Ti (titanium) (P63/mmc, No. 194), Rh solute by RPBE on r2SCAN geometries (remark: the same calculation in r2SCAN missed its lab check on differences between solutes; this route is in doubt) → equilibrium activation energy for diffusion by the vacancy mechanism, relative to its most stable site 2.53 eV